First-principles data

## VMn<sub>5</sub>As<sub>4</sub> (Cmc2<sub>1</sub>)
PBE results
ΔE<sub>f</sub>: -0.18 eV atom⁻¹